r2SCAN+rVV10 predicts that the (001) surface of TlCl2 in I41/a has a surface formation energy of 0.19 J/m^2. r2SCAN meta-GGA gives an orthorhombic CsNaPd4As4(100) slab in Pmc2_1, No. 26 a surface formation energy of 0.29 J/m^2. GGA-PBE gives a hexagonal BaNiAs(10-13) slab in P6_3/mmc, No. 194 (no spin) a surface formation energy of 0.74 J/m^2. GGA-PBE gives a hexagonal LiW2P3(0001) slab in P6_3/mmc, No. 194 a surface formation energy of 0.66 J/m^2. r2SCAN+rVV10 gives the (111) surface of LaScSe3 in Pnma a surface formation energy of 0.86 J/m^2. r2SCAN+rVV10 gives the (001) surface of D022 TaAl3 in I4/mmm a surface formation energy of 2.42 J/m^2. GGA-PBE predicts that a tetragonal La2Ir(211) slab in I4/mcm, No. 140 has a surface formation energy of 0.46 J/m^2. r2SCAN+rVV10 predicts that a MoSi2-type Zr2Pd(103) slab in I4/mmm, No. 139 has a surface formation energy of 1.84 J/m^2.